DFT-PBEsol run on tetragonal P42/nmc HfO2, epitaxially strained to the (011) plane of the polar phase at +2% biaxial strain, in its own lowest-energy orientation (remark: not checked against measurements; the tetragonal cell is distorted, and is tetragonal only on average) finished: shortest axis of the pseudocubic unit cell = 5.031 angstrom, median of the three pseudocubic lattice parameters = 5.031 angstrom, largest pseudocubic lattice parameter = 5.333 angstrom
r²SCAN+rVV10 run on tetragonal (P42/nmc) ZrO2 with La on 12.5% of the cation sites and compensating vacancies on 3.12% of the O sites, with the dopants filling adjacent cation planes in turn, normal to the polar phase's a axis, Zr28La4O62 supercell, zero stress (remark: not checked against measurements; the tetragonal cell is distorted, and is tetragonal only on average) finished: shortest axis of the pseudocubic unit cell = 5.158 angstrom, median of the three pseudocubic lattice parameters = 5.203 angstrom, largest pseudocubic lattice parameter = 5.207 angstrom
DFT-r2SCAN run on P21/c monoclinic phase of HfO2 with Al dopants on 3.12% of cation sites and Ta co-dopants on 3.12%, stress-free, Hf30AlTaO64 SQS supercell, one configuration (remark: not checked against measurements) finished: shortest axis of the pseudocubic unit cell = 5.100 angstrom, median of the three pseudocubic lattice parameters = 5.154 angstrom, largest pseudocubic lattice parameter = 5.295 angstrom
r²SCAN+rVV10 run on antipolar orthorhombic (Pbca) HfO2 with Ce on 9.38% of the cation sites, stress-free, one quasi-random Hf29Ce3O64 cell finished: shortest axis of the pseudocubic unit cell = 5.038 angstrom, median of the three pseudocubic lattice parameters = 5.092 angstrom, largest pseudocubic lattice parameter = 5.247 angstrom
DFT-r2SCAN run on orthorhombic antipolar Hf0.5Zr0.5O2 (space group No. 61, Pbca) containing uncompensated oxygen vacancies on 1.56% of the O sublattice, in-plane lattice fixed to the polar phase's (001) plane at -2% biaxial strain, most stable orientation of this phase, one Hf16Zr16O63 special quasirandom structure (remark: not checked against measurements) finished: shortest axis of the pseudocubic unit cell = 4.951 angstrom, median of the three pseudocubic lattice parameters = 5.158 angstrom, largest pseudocubic lattice parameter = 5.253 angstrom
DFT-PBEsol run on Mo-doped t-Hf0.5Zr0.5O2 (P42/nmc) with 12.5% of cation sites substituted and 6.25% of cation sites vacant for charge compensation, stress-free, Zr14Hf12Mo4O64 SQS supercell, one configuration (remark: not checked against measurements; the tetragonal cell is distorted, and is tetragonal only on average) finished: shortest axis of the pseudocubic unit cell = 5.062 angstrom, median of the three pseudocubic lattice parameters = 5.066 angstrom, largest pseudocubic lattice parameter = 5.249 angstrom
DFT (LDA) run on tetragonal P42/nmc Hf0.5Zr0.5O2 with Mg substituting 3.12% of the cation sites and charge-compensating vacancies on 1.56% of the O sites, in-plane lattice fixed to the polar phase's (111) plane at +1% biaxial strain, most stable orientation of this phase, one Zr16Hf15MgO63 special quasirandom structure (remark: not checked against measurements; the tetragonal cell is distorted, and is tetragonal only on average) finished: shortest axis of the pseudocubic unit cell = 5.026 angstrom, median of the three pseudocubic lattice parameters = 5.040 angstrom, largest pseudocubic lattice parameter = 5.123 angstrom
DFT-r2SCAN run on antipolar orthorhombic (Pbca) HfO2 with La on 6.25% of the cation sites, Y on 6.25% of the cation sites and compensating vacancies on 3.12% of the O sites, stress-free, one quasi-random Hf28La2Y2O62 cell (remark: not checked against measurements) finished: shortest axis of the pseudocubic unit cell = 5.065 angstrom, median of the three pseudocubic lattice parameters = 5.145 angstrom, largest pseudocubic lattice parameter = 5.277 angstrom
DFT-PBEsol run on Nd-doped monoclinic HfO2 (P21/c) with Nd on 12.5% of cation sites and charge-compensating vacancies on 3.12% of O sites, stress-free, Hf28Nd4O62 SQS supercell, one configuration (remark: not checked against measurements) finished: shortest axis of the pseudocubic unit cell = 5.165 angstrom, median of the three pseudocubic lattice parameters = 5.219 angstrom, largest pseudocubic lattice parameter = 5.317 angstrom
r²SCAN+rVV10 run on antipolar Pbca-ZrO2 with 3.12% of the host cations replaced by calcium and 1.56% of the oxygen sites left vacant to compensate, in-plane lattice fixed to the polar phase's (111) plane at +2% biaxial strain, most stable orientation of this phase, one Zr31CaO63 special quasirandom structure (remark: not checked against measurements) finished: shortest axis of the pseudocubic unit cell = 5.094 angstrom, median of the three pseudocubic lattice parameters = 5.140 angstrom, largest pseudocubic lattice parameter = 5.314 angstrom
DFT-PBEsol run on Ga-doped monoclinic ZrO2 (P21/c) with Ga on 6.25% of cation sites and charge-compensating vacancies on 1.56% of O sites, stress-free, Zr30Ga2O63 SQS supercell, one configuration (remark: not checked against measurements) finished: shortest axis of the pseudocubic unit cell = 5.130 angstrom, median of the three pseudocubic lattice parameters = 5.177 angstrom, largest pseudocubic lattice parameter = 5.306 angstrom
DFT-PBEsol run on aluminum–scandium co-doped tetragonal HfO2 (P42/nmc), on 6.25% and 6.25% of cation sites respectively, with 3.12% of O sites vacant as compensation, stress-free, Hf28Al2Sc2O62 SQS supercell, one configuration (remark: not checked against measurements; the tetragonal cell is distorted, and is tetragonal only on average) finished: shortest axis of the pseudocubic unit cell = 5.042 angstrom, median of the three pseudocubic lattice parameters = 5.060 angstrom, largest pseudocubic lattice parameter = 5.125 angstrom
r²SCAN+rVV10 run on monoclinic (P21/c) HfO2 with La on 6.25% of the cation sites and Ta on 6.25% of the cation sites, clamped to the polar phase's (001) plane at +2% biaxial strain, in its own lowest orientation, one quasi-random Hf28La2Ta2O64 cell (remark: not checked against measurements) finished: shortest axis of the pseudocubic unit cell = 5.147 angstrom, median of the three pseudocubic lattice parameters = 5.159 angstrom, largest pseudocubic lattice parameter = 5.360 angstrom
DFT-r2SCAN run on antipolar orthorhombic (Pbca) HfO2 with Al on 6.25% of the cation sites and compensating vacancies on 1.56% of the O sites, clamped to the polar phase's (111) plane at +2% biaxial strain, in its own lowest orientation, one quasi-random Hf30Al2O63 cell (remark: not checked against measurements) finished: shortest axis of the pseudocubic unit cell = 5.046 angstrom, median of the three pseudocubic lattice parameters = 5.067 angstrom, largest pseudocubic lattice parameter = 5.259 angstrom
DFT-PBEsol run on antipolar orthorhombic (Pbca) ZrO2 with Si on 6.25% of the cation sites, clamped to the polar phase's (001) plane at +2% biaxial strain, in its own lowest orientation, one quasi-random Zr30Si2O64 cell (remark: not checked against measurements) finished: shortest axis of the pseudocubic unit cell = 4.925 angstrom, median of the three pseudocubic lattice parameters = 5.139 angstrom, largest pseudocubic lattice parameter = 5.396 angstrom
DFT-PBEsol run on monoclinic (P21/c) Hf0.5Zr0.5O2 with Ca on 3.12% of the cation sites and compensating vacancies on 1.56% of the O sites, clamped to the polar phase's (001) plane at +3% biaxial strain, in its own lowest orientation, one quasi-random Zr16Hf15CaO63 cell (remark: not checked against measurements) finished: shortest axis of the pseudocubic unit cell = 5.101 angstrom, median of the three pseudocubic lattice parameters = 5.190 angstrom, largest pseudocubic lattice parameter = 5.402 angstrom
DFT-PBEsol run on Ce:Hf0.5Zr0.5O2 in the antipolar Pbca phase, 6.25 cation% Ce, in-plane lattice fixed to the polar phase's (001) plane at -3% biaxial strain, most stable orientation of this phase, one Hf15Zr15Ce2O64 special quasirandom structure (remark: not checked against measurements) finished: shortest axis of the pseudocubic unit cell = 4.909 angstrom, median of the three pseudocubic lattice parameters = 5.103 angstrom, largest pseudocubic lattice parameter = 5.299 angstrom
DFT-PBEsol run on monoclinic (P21/c) ZrO2 with Mg on 3.12% of the cation sites and compensating vacancies on 1.56% of the O sites, clamped to the polar phase's (111) plane at +2% biaxial strain, in its own lowest orientation, one quasi-random Zr31MgO63 cell (remark: not checked against measurements) finished: shortest axis of the pseudocubic unit cell = 4.962 angstrom, median of the three pseudocubic lattice parameters = 5.125 angstrom, largest pseudocubic lattice parameter = 5.323 angstrom
DFT (LDA) run on silicon-doped HfO2, monoclinic P21/c polymorph, 18.8% cation-site doping, stress-free, Hf26Si6O64 SQS supercell, one configuration (remark: not checked against measurements; the monoclinic phase is strongly distorted) finished: shortest axis of the pseudocubic unit cell = 4.978 angstrom, median of the three pseudocubic lattice parameters = 4.991 angstrom, largest pseudocubic lattice parameter = 5.236 angstrom
DFT-r2SCAN run on barium-doped HfO2 in the polar Pca2_1 phase, Ba on 3.12% of cation sites with compensating V_O on 1.56% of O sites, in-plane lattice fixed to the polar phase's (111) plane at +1% biaxial strain, most stable orientation of this phase, one Hf31BaO63 special quasirandom structure (remark: not checked against measurements) finished: shortest axis of the pseudocubic unit cell = 5.054 angstrom, median of the three pseudocubic lattice parameters = 5.101 angstrom, largest pseudocubic lattice parameter = 5.293 angstrom
DFT-PBEsol run on HfO2:V,N (Pbcn, V cation fraction 3.12%, N anion fraction 1.56%), stress-free, Hf31VO63N SQS supercell, one configuration (remark: not checked against measurements) finished: shortest axis of the pseudocubic unit cell = 4.894 angstrom, median of the three pseudocubic lattice parameters = 5.183 angstrom, largest pseudocubic lattice parameter = 5.710 angstrom
DFT-PBEsol run on monoclinic (P21/c) HfO2 with Al on 6.25% of the cation sites and Nb on 6.25% of the cation sites, clamped to the polar phase's (001) plane at +2% biaxial strain, in its own lowest orientation, one quasi-random Hf28Al2Nb2O64 cell (remark: not checked against measurements) finished: shortest axis of the pseudocubic unit cell = 5.076 angstrom, median of the three pseudocubic lattice parameters = 5.080 angstrom, largest pseudocubic lattice parameter = 5.335 angstrom
DFT-r2SCAN run on ZrO2:Sc,F (Pbcn, Sc cation fraction 12.5%, F anion fraction 6.25%), stress-free, Zr28Sc4O60F4 SQS supercell, one configuration (remark: not checked against measurements) finished: shortest axis of the pseudocubic unit cell = 4.980 angstrom, median of the three pseudocubic lattice parameters = 5.238 angstrom, largest pseudocubic lattice parameter = 5.721 angstrom
r²SCAN+rVV10 run on polar orthorhombic (Pca21) ZrO2 with Ba on 3.12% of the cation sites and compensating vacancies on 1.56% of the O sites, clamped to the polar phase's (111) plane at +3% biaxial strain, in its own lowest orientation, one quasi-random Zr31BaO63 cell (remark: not checked against measurements) finished: shortest axis of the pseudocubic unit cell = 5.128 angstrom, median of the three pseudocubic lattice parameters = 5.157 angstrom, largest pseudocubic lattice parameter = 5.361 angstrom